Simulation summary

PBEsol on rescaled r²SCAN geometries predicts that (10-10) cleavage with Cd replacing Al atoms at the fracture plane in hexagonal AlN (P63mc) (wurtzite phase, Cd areal density 1.62 nm⁻², i.e. 1 per 4 in-plane primitive cells, no net charge, cleavage between atomic layers separated by 1.79 Å, mixed Al/N termination on each side) (remark: not checked against measurements; may depend on the slab's thickness) has a relaxed ΔW_sep per Cd atom (bulk-to-surface E_seg, negative if embrittling) of -1.81 eV, a relative change in relaxed work of separation with respect to the pure crystal of -10.0 % and a relaxed W_sep (total for the two surfaces) of 4.22 J/m².